Calculated properties

1. hexagonal ErCuPb (P63mc, no. 186): r2SCAN reflectivity for light of wavelength 450 nm 50 %, reflectivity for light of wavelength 550 nm 57 %, reflectivity for light of wavelength 633 nm 59 %, reflectivity for light of wavelength 650 nm 59 %
2. Zn2GaAl5 (Cmcm): r2SCAN reflectivity for light of wavelength 450 nm 84 %, reflectivity for light of wavelength 550 nm 79 %, reflectivity for light of wavelength 633 nm 75 %, reflectivity for light of wavelength 650 nm 76 %
3. orthorhombic HfPtGa2 (Cmcm, no. 63): r2SCAN reflectivity for light of wavelength 450 nm 53 %, reflectivity for light of wavelength 550 nm 52 %, reflectivity for light of wavelength 633 nm 53 %, reflectivity for light of wavelength 650 nm 55 %
4. monoclinic Zr2AgIn2 (C2/m, no. 12): r2SCAN reflectivity for light of wavelength 450 nm 51 %, reflectivity for light of wavelength 550 nm 51 %, reflectivity for light of wavelength 633 nm 52 %, reflectivity for light of wavelength 650 nm 52 %
5. orthorhombic Ag5BS4 (Pmmn, no. 59): r2SCAN reflectivity for light of wavelength 450 nm 32 %, reflectivity for light of wavelength 550 nm 31 %, reflectivity for light of wavelength 633 nm 28 %, reflectivity for light of wavelength 650 nm 28 %
6. monoclinic ZrCoP (P21/m, no. 11): r2SCAN reflectivity for light of wavelength 450 nm 50 %, reflectivity for light of wavelength 550 nm 51 %, reflectivity for light of wavelength 633 nm 54 %, reflectivity for light of wavelength 650 nm 54 %
7. trigonal Sc6Sn2O (P-3m1, no. 164): r2SCAN reflectivity for light of wavelength 450 nm 39 %, reflectivity for light of wavelength 550 nm 44 %, reflectivity for light of wavelength 633 nm 46 %, reflectivity for light of wavelength 650 nm 45 %
8. filled skutterudite NdRu4P12: r2SCAN reflectivity for light of wavelength 450 nm 43 %, reflectivity for light of wavelength 550 nm 43 %, reflectivity for light of wavelength 633 nm 45 %, reflectivity for light of wavelength 650 nm 45 %
9. tetragonal CaNi2As2 (I4/mmm, no. 139): r2SCAN reflectivity for light of wavelength 450 nm 37 %, reflectivity for light of wavelength 550 nm 51 %, reflectivity for light of wavelength 633 nm 49 %, reflectivity for light of wavelength 650 nm 48 %
10. tetragonal Li2Hg2In (P4/mbm, no. 127): r2SCAN reflectivity for light of wavelength 450 nm 71 %, reflectivity for light of wavelength 550 nm 74 %, reflectivity for light of wavelength 633 nm 82 %, reflectivity for light of wavelength 650 nm 82 %
11. monoclinic V2Mo8Al (C2/m, no. 12): r2SCAN reflectivity for light of wavelength 450 nm 58 %, reflectivity for light of wavelength 550 nm 60 %, reflectivity for light of wavelength 633 nm 63 %, reflectivity for light of wavelength 650 nm 64 %
12. orthorhombic Y2Pt4Al3 (Cmce, no. 64): r2SCAN reflectivity for light of wavelength 450 nm 44 %, reflectivity for light of wavelength 550 nm 51 %, reflectivity for light of wavelength 633 nm 54 %, reflectivity for light of wavelength 650 nm 54 %
13. tetragonal YRu2SiP (I4mm, no. 107): r2SCAN reflectivity for light of wavelength 450 nm 38 %, reflectivity for light of wavelength 550 nm 44 %, reflectivity for light of wavelength 633 nm 44 %, reflectivity for light of wavelength 650 nm 45 %
14. tetragonal Sr2Pt4SnSi3 (P-4m2, no. 115): r2SCAN reflectivity for light of wavelength 450 nm 54 %, reflectivity for light of wavelength 550 nm 62 %, reflectivity for light of wavelength 633 nm 64 %, reflectivity for light of wavelength 650 nm 64 %
15. tetragonal ScZn12 (I4/mmm, no. 139): r2SCAN reflectivity for light of wavelength 450 nm 69 %, reflectivity for light of wavelength 550 nm 65 %, reflectivity for light of wavelength 633 nm 59 %, reflectivity for light of wavelength 650 nm 59 %
16. orthorhombic Sc2TiNi3 (Immm, no. 71): r2SCAN reflectivity for light of wavelength 450 nm 46 %, reflectivity for light of wavelength 550 nm 47 %, reflectivity for light of wavelength 633 nm 52 %, reflectivity for light of wavelength 650 nm 52 %
17. HfCu2Ga2 (P4/nmm): r2SCAN reflectivity for light of wavelength 450 nm 46 %, reflectivity for light of wavelength 550 nm 48 %, reflectivity for light of wavelength 633 nm 49 %, reflectivity for light of wavelength 650 nm 49 %
18. Ca2Ni4InSb3 (P-4m2): r2SCAN reflectivity for light of wavelength 450 nm 31 %, reflectivity for light of wavelength 550 nm 45 %, reflectivity for light of wavelength 633 nm 52 %, reflectivity for light of wavelength 650 nm 51 %
19. cubic CaNi4Zn (F-43m, no. 216): r2SCAN reflectivity for light of wavelength 450 nm 55 %, reflectivity for light of wavelength 550 nm 66 %, reflectivity for light of wavelength 633 nm 67 %, reflectivity for light of wavelength 650 nm 67 %
20. CrNiIr2 (Pmmm): r2SCAN reflectivity for light of wavelength 450 nm 65 %, reflectivity for light of wavelength 550 nm 67 %, reflectivity for light of wavelength 633 nm 69 %, reflectivity for light of wavelength 650 nm 69 %
21. rhombohedral Sc4Hf3ZrN8 (R-3m, no. 166): r2SCAN reflectivity for light of wavelength 450 nm 4 %, reflectivity for light of wavelength 550 nm 76 %, reflectivity for light of wavelength 633 nm 89 %, reflectivity for light of wavelength 650 nm 90 %
22. tetragonal HfZr2Pt2 (P4/mbm, no. 127): r2SCAN reflectivity for light of wavelength 450 nm 46 %, reflectivity for light of wavelength 550 nm 57 %, reflectivity for light of wavelength 633 nm 60 %, reflectivity for light of wavelength 650 nm 60 %
23. hexagonal BaRh2Sn (P63/mmc, no. 194): r2SCAN reflectivity for light of wavelength 450 nm 47 %, reflectivity for light of wavelength 550 nm 48 %, reflectivity for light of wavelength 633 nm 50 %, reflectivity for light of wavelength 650 nm 51 %
24. tetragonal Y2AgAu3 (P4mm, no. 99): r2SCAN reflectivity for light of wavelength 450 nm 48 %, reflectivity for light of wavelength 550 nm 48 %, reflectivity for light of wavelength 633 nm 57 %, reflectivity for light of wavelength 650 nm 58 %